We ran r2SCAN on r2SCAN+rVV10 geometries on a surface Zn atom (bonded to 3 O, and to O of the adsorbate; 1.8 Å below the adsorbate-free surface's top heavy atom) beside intact adsorbed dicobalt hexacarbonyl tert-butylacetylene on clean a-InGaZnO$_4$ slab (coverage 0.86 per nm²) (remark: one small patch, and a learned potential made the glass) and found that its ground-state QTAIM charge of Zn is 1.30 e and its Bader charge of Zn with the core hole (hole charge included) is 1.89 e.

When a Zn atom occupying a Sn lattice site next to an O-site vacancy in tetragonal rutile tin dioxide (charge 0, atom: Zn with 5 O at 1.96 to 2.10 Å, part of the defect) is calculated with DFT-r2SCAN, the Zn Bader charge q (ground state) is 1.38 e.

When Zn diffusing by the vacancy mechanism in molybdenum disilicide (MoSi$_2$) [I4/mmm] (on Si's site, paired with a vacancy of Si) is calculated with DFT-r2SCAN, the Bader charge on Zn in the most stable configuration is 0.16 e, the magnetic moment of Zn in the lowest-energy state is 0.0 μB, the relaxation volume Ω$_{rel}$ of the lowest-energy state is 0.4 Å^3, the closest Zn-Si contact in the lowest-energy structure is 2.52 Å and the closest Zn-Mo contact in the lowest-energy structure is 2.64 Å.

We ran r2SCAN on r2SCAN+rVV10 geometries on a surface Zn atom (bonded to 3 O, and to S of the adsorbate; 1.1 Å below the adsorbate-free surface's top heavy atom) beside reacted EtSH (split into C2H5S (on Zn) and H (on O)) on hydroxyl-terminated wurtzite ZnO(0001) with bridging OH at a surface density of 5.6 nm⁻² (coverage 0.92 per nm²) (remark: the slab has an unscreened polarization field; other products may be lower) and found that its ground-state QTAIM charge of Zn is 1.18 e and its Bader charge of Zn with the core hole (hole charge included) is 1.72 e.

We ran DFT-r2SCAN on Zn diffusing by the vacancy mechanism in zirconium nitride (ZrN) [Fm$\bar{3}$m] (on N's site, paired with a vacancy of N) and found that its Bader charge on Zn in the most stable configuration is -1.56 e, its magnetic moment of Zn in the lowest-energy state is 0.0 μB, its relaxation volume Ω$_{rel}$ of the lowest-energy state is 12.7 Å^3 and its closest Zn-Zr contact in the lowest-energy structure is 2.42 Å.

We ran DFT-r2SCAN on Zn interstitial in a-Al$_3$O$_3$N (charge +1, mean over cells' lowest sites) (remark: a learned potential made the glass) and found that its net Bader charge of Zn is 0.77 e and its M$_{tot}$ is 1 μB.

When Zn hopping between interstitial positions in titanium nitride (TiN) [Fm$\bar{3}$m] is calculated with DFT-r2SCAN, the q$_{Bader}$(Zn) at the transition state is 0.76 e, the magnetic moment of Zn at the transition state is 0.0 μB, the relaxation volume ΔV$_{rel}$ at the transition state is 20.5 Å^3, the minimum Zn-N distance at the transition state is 1.77 Å and the minimum Zn-Ti distance at the transition state is 2.14 Å.

When a Zn atom (in Cl3HfOZn; bonded to O, and to O of the surface) of the adsorbed product of the step Zn-O-H* + HfCl4 → Zn-O-HfCl3* + HCl (earlier: ZnMe2 binds at O-H and loses Me as CH4, then H2O replaces the grafted group's Me with OH, releasing CH4) on α-cristobalite SiO2(101) with 4.9 single silanols per nm² (coverage 0.61 per nm²) is calculated with r2SCAN on r2SCAN+rVV10 geometries (remark: the product may have lower forms), the ground-state QTAIM charge of Zn is 1.36 e, the Bader charge of Zn with the core hole (hole charge included) is 1.99 e and the ΔN$_{Bader}$ of the adsorbate (core-hole state minus ground state, overestimates charge transfer) is 0.23.

When single Zn atom on free-standing ML 1H-TaS$_2$ with one empty S column (where it lands) is calculated with rev-vdW-DF2, the net Bader charge of Zn is 0.21 e, the Hirshfeld atomic spin moment, Zn is 0.00 μB, the M$_{tot}$ is 0.22 μB and the shortest Zn–Ta interatomic distance is 2.81 Å.

When an extra Zn atom in H-free amorphous silicon oxycarbide with 9% C (charge 0, mean over cells) is calculated with DFT-r2SCAN (remark: the glass is a bond-switching model), the Bader charge of Zn in the initial-state minimum before the hop is 0.64 e, the total spin magnetic moment at the initial NEB endpoint is 0 μB, the d$_{NN}$(Zn) in the initial state of migration is 2.45 Å and the initial-state strain energy of the glass matrix for migration is 2.55 eV.

When one Zn atom on free-standing monolayer h-BN with a Stone-Wales defect (where it lands from below) is calculated with r2SCAN+rVV10 (remark: the atom heals the defect), the net Bader charge of Zn is 1.11 e, the Hirshfeld atomic spin moment, Zn is 0.00 μB, the M$_{tot}$ is 0 μB, the shortest Zn–N interatomic distance is 1.81 Å and the shortest Zn–B interatomic distance is 2.13 Å.

When Zn on Al's site at the intrinsic stacking fault on (111) in aluminum antimonide (AlSb) [F$\bar{4}$3m] (charge -1) is calculated with r2SCAN (VASP), the net atomic charge of Zn from Bader analysis, site nearest the fault plane is 0.3 e, the closest zinc–antimony contact at the position nearest the plane of the fault is 2.641 Å, the off-center displacement of Zn at the site closest to the fault plane is 0.00 Å, the zinc Bader net charge away from the fault (bulk-like site) is 0.3 e, the minimum Zn–Sb distance far from the fault plane is 2.635 Å and the distance of the Zn atom from its ideal site in the bulk-like region far from the fault is 0.00 Å.